Calculated properties

With DFT-r2SCAN, we obtain for NaBC4O8 in Cmcm (at 300 K) an isotopically pure κ_ph of 1.7 W m⁻¹ K⁻¹, a phonon thermal conductivity κ_ph in grains of size 100 nm of 1.5 W m⁻¹ K⁻¹ and a specific-heat-weighted anharmonic phonon linewidth in percent of frequency of 2.8.